Computed values

compound; symmetry; case; method; remark; result
CsCP; R3m; -; DFT (r2SCAN); -; static permittivity 4.5
Li2Hg2PSb; R3m; on the lattice of Li2Cd2PSb; SevenNet-0 (machine-learned potential); without LO-TO splitting; top optical phonon 284 cm⁻¹
MnFe2Ru; I4/mmm; -; MACE-MPA-0 (machine-learned potential); -; volume 11.9 Å³ per atom
CrCu2Pd; P4/mmm; -; DFT-PBEsol; -; lowest optical phonon at the zone centre (negative if imaginary) 148.6 cm⁻¹
Co2Si; Fm-3m; +2% biaxial strain in the (001) plane; WC; -; "density of states within about 0.2 eV of the Fermi level 1.477 states/eV per atom; mean Fermi velocity 2.924 10⁵ m/s; spin polarisation near the Fermi level -34.04 %; largest spin moment on one atom 0.241 μB"
SrPt5; P6/mmm; +1.2% biaxial strain in the (10-10) plane; DFT (r2SCAN); -; lowest optical phonon at the zone centre (negative if imaginary) 59.66 cm⁻¹
Sr2TiAlO6; Fm-3m; on the lattice of Sr2ZrAlO6; hybrid DFT (HSE06); -; density of states within about 0.2 eV of the Fermi level 0.376 states/eV per atom
TaNbBi2; Pmm2; +2% biaxial strain in the (010) plane, other dimensions held; DFT (r2SCAN); -; "energy relative to the unstrained cell 13.23 meV/atom; mean in-plane stress, positive in tension 4.372 GPa"